NiCs2Cl5 [I4mm] was studied in hybrid DFT (HSE06), where its largest spin moment on one atom equals 0.969 μB and its hole mass (harmonic mean over directions) equals 1.757 m_e. Neutral W on the vanadium site (site 2 of 3) in W11V5 [P4/mmm] (32-atom host supercell, W-rich regime) was studied in hybrid DFT (HSE06) (remark: doubtful: it includes the strain energy of another functional's geometry), where its formation energy equals -0.24 eV. A Pb-on-Nb substitution in 1T-NbSe2 (11.1% Pb doping) was studied in MN12-SX (remark: doubtful: a reported test of magnetic order or of stability may not show what is said of it), where its density of states within about 0.4 eV of the Fermi level equals 0.226 states/eV per atom. Within DFT-PBEsol, V4InGaC2 [P-6m2] is found to have a calculated band gap of 0.00 eV. Within DFT (r2SCAN), the (11-20) facet of W3VCN3 [P3m1] (t_film = 5.7 Å) is found to have a work function of 4.71 eV. HfTiPtS6 [P3m1] was studied in rVV10, where its calculated gap between filled and empty levels equals 0.185 eV. AuTlThSeS2 [Cmcm] was studied in hybrid DFT (HSE06), where its median energy of the optical transitions equals 5.145 eV. A neutral missing Zn atom in AlZnBa4 [P4/mmm] (24-atom supercell) was studied in HSEsol, where its density of states within about 0.4 eV of the Fermi level equals 0.867 states/eV per atom. Within rVV10, a sheet of WSTe [Pmma] (3 layers) is found to have a cleavage energy of 0.48 J/m². Within DFT-PBEsol, Ga6NiFe [Pmn2_1] is found to have a volume of 15.3 Å³ per atom. The (110) facet of Ca8Sr4Ba [C2/m] (t_film = 15.5 Å) was studied in DFT (r2SCAN), where its work function equals 2.67 eV. The (010) facet of AlCuSSe [Cc] (t_film = 11.5 Å) was studied in HISS, where its electron affinity equals 3.40 eV.